Simulation summary

1. tetragonal Hf-Pd-Cu compound HfPd₆Cu (P4/mmm, tetragonal): r2SCAN ρλ product along the least favorable axis 13.3 ×10⁻¹⁶ Ω m²
2. triclinic C₁₄H₁₆N₂O₆Zn (P-1, triclinic): r²SCAN+rVV10 average net Bader charge per N atom -1.34 e, average net Bader charge per H atom 0.20 e, average net Bader charge per Zn atom 1.39 e, average net Bader charge per C atom 0.40 e, average net Bader charge per O atom -1.27 e
3. triclinic NiNb₂Te₂O₁₀ (P-1, triclinic): r²SCAN+U bulk/shear modulus ratio 1.24, longitudinal elastic wave velocity (vl) 4.98 km s⁻¹, transverse speed of sound 3.11 km s⁻¹, vm 3.42 km s⁻¹, Debye temperature TD 436 K, theoretical minimum κL 1.1 W/m·K
4. triclinic YNb₂O₅N (P1, triclinic): r2SCAN energy above the convex hull 65 meV per atom, cohesive energy of the solid 6.90 eV/atom, D_calc 5.55 g/cm3